Calculated properties

clean (110) surface of molybdenum, C atom (in C3H7Si; bonded to 3 H and C) of reacted Si(nPr)Cl3 (split into C3H7Si (on Mo) and 3 × Cl (on Mo)), at a coverage of 0.89/nm² | PBEsol ΔSCF on r2SCAN+rVV10 geometries (remark: its lab check passed, but had no case like this; other products may be lower; the hole is probably overscreened in this small cell; a charge-transfer final state, so the main line may lie higher) | C 1s core-electron binding energy (CEBE) from EF on a scale anchored to one measured line 285.19 eV
a-Al₂O₃ (7.2 OH/nm²), C atom (bonded to H, O and 2 C) of intact adsorbed AlMe2(OiPr), at a coverage of 0.90/nm² | r2SCAN ΔSCF on r2SCAN+rVV10 geometries (remark: its lab check passed, but had no case like this; one small patch, and a learned potential made the glass; the surface is metastable, as it has a lower form; a bond of the surface opens) | BE(C 1s) relative to E_vac of the surface prior to adsorption (single-line experimental calibration) 291.64 eV
dried amorphous SiO2, with strained, exposed Si and 1.4 free OH per nm², C atom (in C2H5S; bonded to 2 H, C and S) of reacted EtSH (split into C2H5S (on Si) and H (on O)), coverage 0.69 per nm² | r2SCAN ΔSCF on r2SCAN+rVV10 geometries (remark: its lab check passed, but had no case like this; one small patch, and a learned potential made the glass; the surface is metastable, as it has a lower form; other products may be lower) | BE(C 1s) relative to E_vac of the surface prior to adsorption (single-line experimental calibration) 290.85 eV
0.25 ML O(fcc)/Ir(111)-(2×2), C atom (bonded to 3 H and S) of intact adsorbed MeSH, at a coverage of 0.98/nm² | RPBE ΔSCF on r2SCAN+rVV10 geometries (remark: its lab check passed, but had no case like this) | C 1s core-electron binding energy (CEBE) from EF on a scale anchored to one measured line 284.79 eV
gaseous difluorocarbene (CF2), C atom (bonded to 2 F), isolated molecule | r2SCAN ΔSCF on r2SCAN+rVV10 geometries | C 1s BE (vs. E_vac, one-point calibration to experiment) 298.20 eV | C 1s core-level shift with respect to C bound to 4 H atoms in gaseous CH₄ 7.36 eV | C 1s initial-state shift vs. C bound to 4 H in CH₄(g) 6.24 eV | final-state effect on the C 1s core-electron binding energy shift from C bonded to 4 H in gaseous CH₄ 1.12 eV
CoSi₂(111) (bare, Si-Co-Si termination), C atom (bonded to 2 H and 2 C) of intact adsorbed EtCOOH, at a coverage of 0.91/nm² | RPBE ΔSCF on r2SCAN+rVV10 geometries (remark: its lab check passed, but had no case like this; at best metastable, as a reacted form is lower; the hole is probably overscreened in this small cell; a charge-transfer final state, so the main line may lie higher) | C 1s core-electron binding energy (CEBE) from EF on a scale anchored to one measured line 286.11 eV
clean (-111)-oriented monoclinic HfO₂ surface, C atom (bonded to H and 2 C; one of 5 alike) of intact adsorbed aniline, at a coverage of 0.76/nm² | PBEsol ΔSCF on r2SCAN+rVV10 geometries (remark: its lab check passed, but had no case like this) | BE(C 1s) relative to E_vac of the surface prior to adsorption (single-line experimental calibration) 290.02 eV
Si(100)-(2×1) with two Cl atoms per dimer, one at each end, C atom (in C2H4; bonded to 2 H and C, and to Si of the surface; one of 2 alike) of reacted C2H4 (inserted into a surface Si-Si bond), at a coverage of 0.85/nm² | r2SCAN ΔSCF on r2SCAN+rVV10 geometries (remark: other products may be lower) | BE(C 1s) relative to E_vac of the surface prior to adsorption (single-line experimental calibration) 289.50 eV
gaseous ethoxytrimethylsilane (SiMe3(OEt)), C atom (bonded to 3 H and Si; one of 3 alike), isolated molecule | PBEsol ΔSCF on r2SCAN+rVV10 geometries | C 1s BE (vs. E_vac, one-point calibration to experiment) 289.84 eV | C 1s core-level shift with respect to C bound to 4 H atoms in gaseous CH₄ -1.00 eV
bare RuAl(110), C atom (in C6H18N3Sn; bonded to 3 H and N; C-N 1.44 Å; one of 5 alike) of reacted Sn(NMe2)4 (split into C6H18N3Sn (on Al and Ru) and C2H6N (on Al and Ru)), coverage 1.00 per nm² | PBEsol ΔSCF on r2SCAN+rVV10 geometries (remark: its lab check passed, but had no case like this; other products may be lower) | C 1s core-electron binding energy (CEBE) from EF on a scale anchored to one measured line 285.03 eV
bare NiSi (010) substrate (Pnma axes, b < a, c), C atom (bonded to 3 H and C; one of 2 alike) of intact adsorbed acetone, at a coverage of 0.89/nm² | PBEsol ΔSCF on r2SCAN+rVV10 geometries (remark: its lab check passed, but had no case like this; the thin slab distorts; the surface is metastable, as it has a lower form) | C 1s core-electron binding energy (CEBE) from EF on a scale anchored to one measured line 284.22 eV
clean C54 TiSi₂(001) surface, C atom (in C8H24N4Ta; bonded to 3 H and N, and to Ti of the surface) of reacted Ta(NMe2)5 (split into C8H24N4Ta (on Si and Ti) and C2H6N (on Ti)), at a coverage of 0.64/nm² | RPBE ΔSCF on r2SCAN+rVV10 geometries (remark: its lab check passed, but had no case like this; the thin slab distorts; the surface is metastable, as it has a lower form; other products may be lower) | C 1s core-electron binding energy (CEBE) from EF on a scale anchored to one measured line 285.88 eV
pristine TiN(100), C atom (in C9H24HfN3; bonded to 3 H and N; one of 3 alike) of the adsorbed product of the step Hf(NEtMe)4 → Hf(NEtMe)3* + NEtMe*, at a coverage of 0.86/nm² | PBEsol ΔSCF on r2SCAN+rVV10 geometries (remark: its lab check passed, but had no case like this; the product may have lower forms; the hole is probably overscreened in this small cell) | C 1s core-electron binding energy (CEBE) from EF on a scale anchored to one measured line 286.51 eV
p(2×2) asymmetric-dimer reconstruction of clean Ge(100), C atom (in C9H24HfN3; bonded to 3 H and N; one of 3 alike) of the adsorbed product of the step Hf(NEtMe)4 → Hf(NEtMe)3* + NEtMe*, at a coverage of 0.78/nm² | HSE06 ΔSCF on r2SCAN+rVV10 geometries (remark: its lab check passed, but had no case like this; the product may have lower forms) | BE(C 1s) relative to E_vac of the surface prior to adsorption (single-line experimental calibration) 290.54 eV
Ru(0001) with one fcc-bound H atom per top-layer Ru atom, C atom (in C11H24N3Zr, which has no bond to the surface; bonded to 3 H and N; C-N 1.44 Å) of reacted ZrCp(NMe2)3 (turned into C11H24N3Zr (with H from the slab, with no bond to the surface)), at a coverage of 0.99/nm² | PBEsol ΔSCF on r2SCAN+rVV10 geometries (remark: its lab check passed, but had no case like this; other products may be lower; the hole is probably overscreened in this small cell; a charge-transfer final state, so the main line may lie higher) | C 1s core-electron binding energy (CEBE) from EF on a scale anchored to one measured line 286.28 eV
gaseous tert-butylamine (tBuNH2), C atom (bonded to 3 H and C; one of 3 alike), in the isolated-molecule limit | HSE06 ΔSCF on r2SCAN+rVV10 geometries | C 1s BE (vs. E_vac, one-point calibration to experiment) 290.34 eV | C 1s core-level shift with respect to C bound to 4 H atoms in gaseous CH₄ -0.50 eV
bare W(110), C atom (in CH3Ga; bonded to 3 H and Ga) of reacted GaMe3 (split into CH3Ga (on W) and 2 × CH3 (on W)), coverage 0.88 per nm² | RPBE ΔSCF on r2SCAN+rVV10 geometries (remark: its lab check passed, but had no case like this; other products may be lower) | C 1s core-electron binding energy (CEBE) from EF on a scale anchored to one measured line 283.71 eV
gaseous chlorodiethylaluminium (AlEt2Cl), C atom (bonded to 2 H, C and Al; one of 2 alike), isolated molecule | PBEsol ΔSCF on r2SCAN+rVV10 geometries (remark: its lab check passed, but lacked some of these elements) | C 1s BE (vs. E_vac, one-point calibration to experiment) 289.92 eV | C 1s core-level shift with respect to C bound to 4 H atoms in gaseous CH₄ -0.92 eV
gaseous tetrakis(dimethylamido)tin (Sn(NMe2)4), C atom (bonded to 3 H and N; one of 8 alike), in the isolated-molecule limit | PBEsol ΔSCF on r2SCAN+rVV10 geometries | C 1s BE (vs. E_vac, one-point calibration to experiment) 290.94 eV | C 1s core-level shift with respect to C bound to 4 H atoms in gaseous CH₄ 0.10 eV
gaseous 2-dimethylaminoethanol (Hdmae), C atom (bonded to 3 H and N; one of 2 alike), in the isolated-molecule limit | PBEsol ΔSCF on r2SCAN+rVV10 geometries | C 1s BE (vs. E_vac, one-point calibration to experiment) 291.49 eV | C 1s core-level shift with respect to C bound to 4 H atoms in gaseous CH₄ 0.65 eV
clean amorphous InGaZnO₄, C atom (in CH3; bonded to 3 H, and to Ga of the surface) of the adsorbed product of the step AlMe2* → AlMe* + Me* (earlier: AlMe3 monomer dissociates at its bond to Me), at a coverage of 0.86/nm² | r2SCAN ΔSCF on r2SCAN+rVV10 geometries (remark: its lab check passed, but had no case like this; one small patch, and a learned potential made the glass; the product may have lower forms) | BE(C 1s) relative to E_vac of the surface prior to adsorption (single-line experimental calibration) 289.65 eV
gaseous 1-ethylcyclopentadiene (EtCpH), C atom (bonded to 2 H and 2 C; C-C 1.50 Å), in the isolated-molecule limit | RPBE ΔSCF on r2SCAN+rVV10 geometries | C 1s BE (vs. E_vac, one-point calibration to experiment) 290.61 eV | C 1s core-level shift with respect to C bound to 4 H atoms in gaseous CH₄ -0.23 eV
hydroxylated (-111) surface of monoclinic ZrO₂ with 4.5 bridging OH groups per nm², C atom (in C5HF6O2; bonded to H and 2 C) of reacted hexafluoroacetylacetone (enol) (split into C5HF6O2 (on Zr) and H (on O)), at a coverage of 0.75/nm² | r2SCAN ΔSCF on r2SCAN+rVV10 geometries (remark: its lab check passed, but had no case like this; other products may be lower) | BE(C 1s) relative to E_vac of the surface prior to adsorption (single-line experimental calibration) 290.10 eV